Simulation summary

Calculations on a Ga atom (with a share of the trapped electrons; neighbours O at 1.87, 1.91, 2.09 and 2.10 Å; nearest metal Zn at 2.50 Å; 1.81 Å from the defect) at an O vacancy (charge 0; the missing O was bonded to 1 Ga and 3 Zn; nearest metals Zn at 1.7 Å, Ga at 1.8 Å, Zn at 2.2 Å, Zn at 3.3 Å and Zn at 3.5 Å) in amorphous InGaZnO4 of low density (5.53 g/cm³) with HSE06 ΔSCF on r2SCAN geometries (remark: not checked against measurements; a learned potential made the glass) yield a core-level Ga 2p binding-energy shift (relative to its element's mean in the defect-free film) of -0.78 eV.